Computed values

compound  symmetry  theory  formation energy [eV per atom]
ordered Rb$_{0.5}$K$_{0.5}$MgF$_3$  P4/mmm  DFT-PBEsol  -3.27